First-principles data

| formula | system | method | remark | result |
|---|---|---|---|---|
| N vacancy with added H near the Al<sub>2</sub>SiO<sub>5</sub>/GaN(0001) interface | 1.5 Å deep in GaN, interface 1, Ga-face (0001) GaN/Al<sub>2</sub>SiO<sub>5</sub> | HISS | one site in one model; a metastable level in HSE06; the passivant doesn't stay bonded at the defect; includes a wider rearrangement of the stack; its depth differs with its charge; the same calculation in HSE06 missed its lab check | transition level above valence band of GaN (+4/+3) 3.21 eV; transition level above valence band of GaN (+3/+2) 1.34 eV; transition level above valence band of GaN (+2/+1) 3.73 eV |
| •N≡Ga3 dangling bond with an added F, near the interface of SiO<sub>2</sub> on polar-face GaN | 1.1 Å deep in GaN, interface 2, N-face (000-1) GaN/SiO<sub>2</sub> | DFT (r2SCAN) | one site in one model; a metastable level in HSE06; a lower structure may be missing; the passivant doesn't stay bonded at the defect; the defect moves or rebonds away from this site; the same calculation in HSE06 missed its lab check | transition level above valence band of GaN (0/-1) 1.56 eV; transition level above valence band of GaN (-1/-2) 1.81 eV |
| near-interface N vacancy in Si<sub>3</sub>N<sub>4</sub>/GaN(1-100) | 4.4 Å from interface 2 on the GaN side, site with 4 Ga neighbors | DFT (r2SCAN) | one site in one model; the same calculation in HSE06 missed its lab check | transition level above valence band of GaN (+1/0) 2.34 eV |
| N_O near the Al<sub>2</sub>O<sub>3</sub>/GaN(0001) interface | amorphous Al<sub>2</sub>O<sub>3</sub> on GaN(000-1) (N face), interface no. 2, 1.8 Å from the interface into the Al<sub>2</sub>O<sub>3</sub>, site with 3 Al nearest neighbours | DFT (r2SCAN) | one site in one model; the defect moves or rebonds away from this site; the same calculation in HSE06 missed its lab check | transition level above valence band of GaN (0/-1) 0.56 eV |
| interstitial H near the interface of HfO2 on GaN(0001) | 4.6 Å into the amorphous HfO2 from interface 2, the N face, (000-1), of GaN against HfO2, bonded to 1 O at charge +1, bonded to 3 Hf at charge -1 | hybrid DFT (HSE06) | one site in one model; this method missed its lab check | transition level above valence band of GaN (+1/-1) 2.78 eV; transition level below conduction band of GaN (+1/-1) 0.43 eV; transition level above valence band of amorphous HfO2 (+1/-1) 3.70 eV; transition level below conduction band of amorphous HfO2 (+1/-1) 1.86 eV |